Calculated properties

r2SCAN+D3(BJ) gives monoclinic NaLiCdO₂ (space group C2/m) (under biaxial strain of +0.75% in the (001) plane) a strain energy per atom of 0.592 meV/atom and an average in-plane stress (tensile positive) of 0.992 GPa.
GGA-PBEsol gives trigonal LuHfNbO₆ (space group P3̄1c) a static dielectric constant ε_0 of 30.